Computed values

At the DFT-PBEsol level, Sn4S2SeTe [Pm] shows a mean Sn–neighbor distance (2 nearest neighbors) of 2.702 Å.